Simulation summary

Cr$_{2}$WMoN$_{4}$ (chromium tungsten molybdenum nitride) in No. 8, under biaxial strain of +1.2% in the (100) plane; PBE (remark: doubtful: the cells may differ in a second way, such as a distortion that only some of them made, so their differences needn't come from the stated change); D(E) averaged from about 0.2 eV below to about 0.2 eV above E$_{F}$: 0.613 states/eV per atom; strain energy: 2.802 meV atom⁻¹; direction-averaged in-plane stress σ$_{ip}$ (positive for tension): 5.603 GPa
Hf$_{2}$Mo$_{3}$N$_{5}$ (hafnium molybdenum nitride) in No. 166; LAK; D(E) averaged from about 0.2 eV below to about 0.2 eV above E$_{F}$: 0.503 states/eV per atom
MnFeSe$_{2}$ (manganese iron selenide) in No. 115; r²SCAN; D(E) averaged from about 0.2 eV below to about 0.2 eV above E$_{F}$: 0.431 states/eV per atom; average electron speed at the Fermi level: 3.982 10⁵ m/s; spin polarisation near the Fermi level: 10.92 %; maximum atom-resolved spin moment: 2.694 μB
Ta$_{2}$AsP in No. 187, +3% axial strain along [11$\bar{2}$0] at fixed cross-section; LDA (VWN); D(E) averaged from about 0.2 eV below to about 0.2 eV above E$_{F}$: 0.166 states/eV per atom; average electron speed at the Fermi level: 3.552 10⁵ m/s
intermetallic Fe$_{2}$Co$_{3}$Ni$_{3}$ in No. 47; LDA; D(E) averaged from about 0.2 eV below to about 0.2 eV above E$_{F}$: 0.921 states/eV per atom; spin polarisation near the Fermi level: -51.82 %; maximum atom-resolved spin moment: 2.618 μB
ZrWS$_{4}$ (zirconium tungsten sulfide) in No. 187, +2% (0001) biaxial strain, out-of-plane dimension fixed; r²SCAN (remark: doubtful: the average over energy may be far from the value at the Fermi level itself, and can even change the other way); D(E) averaged from about 0.2 eV below to about 0.2 eV above E$_{F}$: 0.177 states/eV per atom
NbS$_{2}$ (niobium sulfide), 2D sheet; PBE; D(E) averaged from about 0.2 eV below to about 0.2 eV above E$_{F}$: 0.904 states/eV per atom; average in-plane Young's modulus Y$_{2D}$: 88.95 N/m
intermetallic FeCoPtNi in No. 47, under biaxial strain of +0.75% in the (001) plane; rVV10; D(E) averaged from about 0.2 eV below to about 0.2 eV above E$_{F}$: 0.681 states/eV per atom; average electron speed at the Fermi level: 3.507 10⁵ m/s; spin polarisation near the Fermi level: -49.09 %; maximum atom-resolved spin moment: 2.876 μB
InGaCuO$_{4}$ (indium gallium copper oxide) in No. 160, uniaxial strain ∥ [0001]: -1%; PW91; D(E) averaged from about 0.2 eV below to about 0.2 eV above E$_{F}$: 0.270 states/eV per atom; spin polarisation near the Fermi level: -89.53 %; maximum atom-resolved spin moment: 0.604 μB
Sn3SiGe4 in P-43m, -2.4% biaxial strain in the (001) plane; PBEsol; D(E) averaged from about 0.2 eV below to about 0.2 eV above E$_{F}$: 0.031 states/eV per atom; strain energy: 10.11 meV atom⁻¹; direction-averaged in-plane stress σ$_{ip}$ (positive for tension): -2.529 GPa
TiNbSi$_{2}$ (titanium niobium silicide) in No. 25; r2SCAN+rVV10; D(E) averaged from about 0.2 eV below to about 0.2 eV above E$_{F}$: 0.521 states/eV per atom; average electron speed at the Fermi level: 5.065 10⁵ m/s
HfMoN$_{2}$ (hafnium molybdenum nitride) in No. 12; WC; D(E) averaged from about 0.2 eV below to about 0.2 eV above E$_{F}$: 0.248 states/eV per atom
Ti3CN2 in Immm; revPBE; D(E) averaged from about 0.2 eV below to about 0.2 eV above E$_{F}$: 0.365 states/eV per atom
ZrTi3Si3Ge in Pm, +2.4% biaxial strain in the (001) plane; LDA (VWN); D(E) averaged from about 0.2 eV below to about 0.2 eV above E$_{F}$: 0.323 states/eV per atom
Ba2NiVO6 in P4/mmm; PBE; D(E) averaged from about 0.2 eV below to about 0.2 eV above E$_{F}$: 0.531 states/eV per atom; spin polarisation near the Fermi level: -74.91 %; maximum atom-resolved spin moment: 1.026 μB
L12 TaIr$_{3}$ in No. 221; revPBE; D(E) averaged from about 0.2 eV below to about 0.2 eV above E$_{F}$: 0.360 states/eV per atom; average electron speed at the Fermi level: 6.064 10⁵ m/s
Mg2Co3Pt3C2 in P-4m2; SCAN (remark: doubtful: the cells may be in different spin or electronic states, so their differences needn't come from the stated change); D(E) averaged from about 0.2 eV below to about 0.2 eV above E$_{F}$: 0.312 states/eV per atom
TiAs (titanium arsenide) in No. 225; PBE; D(E) averaged from about 0.2 eV below to about 0.2 eV above E$_{F}$: 0.756 states/eV per atom; average electron speed at the Fermi level: 4.448 10⁵ m/s
GeAs$_{2}$S$_{2}$Te$_{2}$ in No. 119, constrained to the GeSb$_{2}$S$_{2}$Te$_{2}$ lattice; r²SCAN (remark: doubtful); D(E) averaged from about 0.2 eV below to about 0.2 eV above E$_{F}$: 0.340 states/eV per atom
ZrSnSe$_{4}$ (zirconium tin selenide) in No. 10; PBE (remark: doubtful: the k-mesh, or the interpolation on it, may be too coarse); D(E) averaged from about 0.2 eV below to about 0.2 eV above E$_{F}$: 0.232 states/eV per atom
intermetallic Be$_{5}$Hf in No. 191; r²SCAN; D(E) averaged from about 0.2 eV below to about 0.2 eV above E$_{F}$: 0.212 states/eV per atom
intermetallic Ag$_{2}$PdSn in No. 6, constrained to the Ag$_{2}$CuSn lattice; PBE; D(E) averaged from about 0.2 eV below to about 0.2 eV above E$_{F}$: 0.386 states/eV per atom
hexagonal NiSe in No. 194; r2SCAN+rVV10; D(E) averaged from about 0.2 eV below to about 0.2 eV above E$_{F}$: 0.606 states/eV per atom; average electron speed at the Fermi level: 4.368 10⁵ m/s
Sn3Ge4C in P3m1, -2.25% biaxial strain in the (10-10) plane; LDA; D(E) averaged from about 0.2 eV below to about 0.2 eV above E$_{F}$: 0.097 states/eV per atom; strain energy: 11.82 meV atom⁻¹; direction-averaged in-plane stress σ$_{ip}$ (positive for tension): -3.732 GPa
Hf$_{3}$VN$_{4}$ (hafnium vanadium nitride) in No. 221, constrained to the Hf$_{3}$TiN$_{4}$ lattice; r²SCAN (remark: doubtful); D(E) averaged from about 0.2 eV below to about 0.2 eV above E$_{F}$: 0.220 states/eV per atom; Voigt–Reuss–Hill shear modulus: 183.6 GPa; E$_{VRH}$: 451.9 GPa; single-crystal elastic constant C11: 628.0 GPa; single-crystal elastic constant C12: 105.6 GPa; single-crystal elastic constant C44: 144.5 GPa
InAl2BN4 in P3m1; r2SCAN+rVV10; D(E) averaged from about 0.2 eV below to about 0.2 eV above E$_{F}$: 0.117 states/eV per atom
A15 Mo$_{3}$Pt in No. 223; PBEsol; D(E) averaged from about 0.2 eV below to about 0.2 eV above E$_{F}$: 1.011 states/eV per atom
Mo2N in R-3m, -2.25% biaxial strain in the (0001) plane, other dimensions held; PBEsol; D(E) averaged from about 0.2 eV below to about 0.2 eV above E$_{F}$: 0.545 states/eV per atom; average electron speed at the Fermi level: 4.218 10⁵ m/s
Si$_{2}$CSn in No. 25, external pressure of 3 GPa; PBEsol; D(E) averaged from about 0.2 eV below to about 0.2 eV above E$_{F}$: 0.248 states/eV per atom; average electron speed at the Fermi level: 8.732 10⁵ m/s
intermetallic Ag$_{5}$AuSn$_{2}$ in No. 25; rSCAN; D(E) averaged from about 0.2 eV below to about 0.2 eV above E$_{F}$: 0.284 states/eV per atom
intermetallic Co$_{3}$Au$_{3}$Sn$_{2}$ in No. 38; WC; D(E) averaged from about 0.2 eV below to about 0.2 eV above E$_{F}$: 1.168 states/eV per atom; spin polarisation near the Fermi level: -62.56 %; maximum atom-resolved spin moment: 1.539 μB
A15 Nb3Al in Pm-3n, +1% biaxial strain in the (110) plane, other dimensions held; PBEsol; D(E) averaged from about 0.2 eV below to about 0.2 eV above E$_{F}$: 1.444 states/eV per atom; direction-averaged in-plane stress σ$_{ip}$ (positive for tension): 2.974 GPa